Calculated properties

HSE06 gives AgIn7Ga8Al16O48 [P2] a calculated VBM–CBM gap of 1.30 eV. HSE06 gives tetragonal La2GaAlN4 [I-4] a calculated direct band gap of 3.32 eV and a calculated electronic band gap Eg with SOC included of 3.18 eV. PBEsol predicts that rhombohedral Cs2Zr9C6Bi2Te2 [R-3] has a surface energy for the energetically favored orientation and termination of 0.05 J m-2 and a work function ϕ of the energetically favoured termination of the easiest-to-form crystal face of 1.24 eV. r2SCAN predicts that orthorhombic BiAuO2 [Pnma] has a calculated direct band gap of 1.93 eV. r2SCAN predicts that hexagonal YMg3N3 [P63/mmc] has an average volume per atom of 13.1 Å³/atom. r2SCAN gives Zr4Ge3Si5 [Amm2] a mass density of 5.78 g/cm3, an energy relative to competing phases of 23 meV/atom, an E_coh of 5.44 eV atom⁻¹ and a density of states at the Fermi energy of 0.21 per eV per atom. r2SCAN+rVV10 gives Li3TaTe4 [P-43m] (remark: with most of the surface rearranged) an average surface energy γ_avg of the Wulff particle of 0.28 J m-2, a surface area fraction of the dominant form on the equilibrium crystal shape of 53 %, a flatness of the equilibrium crystal shape of 1, a Wulff shape elongation of 1, a particle sphericity from the Wulff construction of 0.93 and a ΔEf (5 nm particle) of -0.659 eV atom⁻¹. r2SCAN predicts that Be8(SeO5)(SeO4)7 [P1] has an average volume per atom of 12.9 Å³/atom.